[r²SCAN] a-InGaZnO4 at a low density of 5.53 g/cm³, O atom (bonded to 2 Ga and 1 Zn at 1.83 to 2.00 Å), defect-free, quenched sample 8 (remark: such values missed their lab check; a learned potential made the glass): ¹⁷O quadrupole coupling C_Q (eQV_zz/h) = 5.34 MHz, electric field gradient asymmetry parameter = 0.38
[RPBE//r²SCAN+rVV10] Si(001)-(2×1):Cl surface with SB steps of the rebonded type, bare only at the reaction site, reaction H* + H* → H2(g) (recombinative desorption) at two neighbouring rebonded atoms at a step's foot (Si-H and Si-H), 4.73 nm² cell (remark: r2SCAN+rVV10 missed its lab check on barriers): barrier height = 2.15 eV, activation energy of the reverse reaction starting from the adsorbed products = 0.02 eV, overall energy barrier including desorption (largest rise from any state to a later one) = 2.15 eV